First-principles data

At the r2SCAN level, Au4ZrMg (Cmmm) shows a plasma energy of 4.24 eV, a v_F,rms of 6.14 ×10⁵ m/s, an interconnect figure of merit ρλ of 18.6 ×10⁻¹⁶ Ω m², a minimum unscreened plasma frequency of 3.90 eV, a largest principal plasma frequency of 4.73 eV and a ρλ product along the best axis of 15.3 ×10⁻¹⁶ Ω m².
According to r²SCAN shifted to the HSE06 gap, LuK3Sb2O6 (P-3m1) has an ordinary-ray index of refraction at a wavelength of 589 nm of 1.96 and a refractive index n in the crystallographic c direction at λ = 589 nm of 1.86.